We ran r2SCAN+U on FeRu2O6 in No. 136 and found that its real permittivity ε′ at 633 nm is 7.5 and its imaginary relative permittivity (2nk) at 633 nm is 9.4.